Computed values

[r2SCAN+rVV10] Sr₃As₄ (110) [Fdd2] on top of NaBr (100) [Fm3̄m]: work of separation = 0.395 J/m², shortest distance across = 2.80 Å, interface dipole = 0.763 eV
[r2SCAN+rVV10] KHoS₂ (101̄4) [R3̄m] on top of ZrS₃ (001) [P2₁/m]: work of separation = 0.300 J/m², shortest distance across = 3.26 Å, interface dipole = -0.125 eV
[r2SCAN+rVV10 with HSE06 band edges] Cmcm DyCl3(010) on P21/m Bi2In4S9(100) (remark: 4f levels left out): valence offset (film less substrate) = -1.25 eV, conduction offset (film less substrate) = 1.23 eV
[r2SCAN+rVV10] NaMgAs (001) [P4/nmm] on top of Te (101̄0) [P3₁21], coincidence cell 2: work of separation = 0.382 J/m², shortest distance across = 2.79 Å, interface dipole = -1.53 eV